DFT results

Crystal & Case & Method & Remark & Result \\
\hline
Si DB backed by three C atoms near the 4H-SiC(0001)/Al₂O₃ interface & 0.9 Å into the 4H-SiC from interface 1, the Si face, (0001), of 4H-SiC against Al2O3, total charge +1, reaction: Si-H → bare Si + H in a nearby bond & HISS & one path at one site in one model; the end is hardly a minimum; the same calculation in HSE06 missed its lab check & reverse activation energy 0.00 eV \\
hydroxylated monoclinic-phase HfO₂ (1̄11), OH site density 2.3 per nm² terminal plus 2.3 per nm² bridging & reaction OH* + CF3COOH → O2CCF3* + H2O (surface group's replacement), 1.31 nm² cell & rev-vdW-DF2//r2SCAN+rVV10 & not checked against measurements; a barrierless path may exist; a higher saddle may lie on the way; the saddle covers only a later part of the step; the saddle covers only part of the step; the saddle may be that of another motion & Ea,rev (from adsorbed products) 0.32 eV \\
amorphous Ta2O5 with 4.7 OH per nm² & etch step *Ta + *OH + HCl(g) → *Ta-Cl + H2O(g) (HCl turning OH into H2O), 1.27 nm² cell & r2SCAN+rVV10 & not checked against measurements; a barrierless path may exist; a higher saddle may lie on the way; one patch of a glass that a learned potential made; the saddle covers only a later part of the step; the saddle covers only part of the step; the surface is metastable, as it has a lower form & reverse activation barrier relative to the adsorbed products 0.07 eV \\
amorphous SiO₂ slab with an areal density of 4.1 OH per nm² & etch step (*O)2SiF2 + HF(g) + H2O(g) → (*O)SiF3 + *OH + H2O(g) (HF breaking the Si-O back bond, with H2O as the proton's relay; once the site has reacted with 1 HF), at a site where one Si atom starts bonded to F at 1.57, F at 1.58, O at 1.59, O at 1.61 Å, 1.45 nm² cell & ωB97M-V//r2SCAN+rVV10 & r2SCAN+rVV10 missed its lab check on barriers; one patch of a glass that a learned potential made; one site of one small amorphous model; the surface is metastable, as it has a lower form & reverse activation barrier relative to the adsorbed products 0.41 eV \\